First-principles data

[PBE+D3(BJ)] NaBiS2 (R-3m), (11-20) surface, 12.0 Å film: EA = 3.1 eV
[GGA-PBEsol] Al2CS (R3m, no. 160), (11-20) surface plane, 5.2 Å thin film: EA = 4.4 eV